According to r2SCAN, Y5As4P (I4/m) has a density of states at the Fermi energy of 0.075 per eV per atom.
According to r2SCAN, RbAgBiF5 (C2/c) has a nearest-neighbour bond length d(Bi–F) of 2.24 Å, a nearest-neighbour bond length d(Ag–F) of 2.31 Å and a nearest-neighbour bond length d(Rb–F) of 2.79 Å.
According to r2SCAN, Ca5Ag2Bi (I4/mcm) (remark: metallic, and in good metals electrons carry most of the heat) has a Pugh ratio (K/G) of 1.94, a longitudinal wave velocity of 3.59 km/s, a transverse sound velocity of 1.98 km/s, an average sound velocity of 2.21 km/s, a T_Debye of 211 K and a glass limit of κ_lat of 0.43 W/m-K.
At the r2SCAN level, CaPtInSn (C2/m) shows an average interband contribution to Im(ε) in the 800–2500 nm range of 27.
At the r²SCAN+rVV10 level, CaLa3Y2Te6 (C2/m) shows a number of 5p electrons per tellurium atom in filled states of 4.6 and an occupied Te 5p band centre relative to EF of -4.19 eV.
At the r²SCAN+U level, ZnNiPdF6 (P-31c) shows a bulk elastic modulus of 103 GPa.
According to r2SCAN, Sr2Au3P (Pmm2) has a volume per atom of 25 A^3/atom.
According to r2SCAN, CuHg2GaS4 (I-4) has an E(VB) − E(VB−1) of 0.00 eV.
According to r²SCAN+rVV10, K3NbSe4 (Pnma) has an elastic modulus c11 of 36.8 GPa, an elastic modulus c12 of 15.3 GPa, an elastic modulus c13 of 10.1 GPa, an elastic modulus c22 of 26.5 GPa, an elastic modulus c23 of 12.9 GPa and an elastic modulus c33 of 31.4 GPa.
At the r2SCAN level, MoRh5Zn4 (P4/mmm) shows a bulk elastic modulus of 213 GPa.
At the r²SCAN+rVV10 level, Li3GdAt6 (C2) shows a saturation magnetization of 0.23 T.
According to r2SCAN, WMn8Ru3 (P3m1) has a W-projected spin moment magnitude from a calculation with spin-orbit coupling of 0.19 Bohr magnetons.
According to r²SCAN+U+rVV10, Fr3CoBr5 (I4/mcm) has a local magnetic moment on Co of 2.59 Bohr magnetons.
At the r²SCAN+rVV10 level, BaMgBiSb (I4/mmm) shows an ε′(633 nm) of 5.8 and an Im(ε) at 633 nm of 2.7.
According to r2SCAN, SmPt2Ge2 (P4/nmm) has a plasma frequency of 4.76 eV, an RMS Fermi velocity of 5.70 ×10⁵ m/s, an electrical resistivity times electron MFP of 13.2 ×10⁻¹⁶ Ω m², a ħω_p,min of 2.81 eV, a Drude plasma energy (maximum over directions) of 5.49 eV and a ρ × λ (best axis) of 10.1 ×10⁻¹⁶ Ω m².
At the r2SCAN level, Yb3Os2O10 (C2/m) shows a volume per atom of 12 A^3/atom.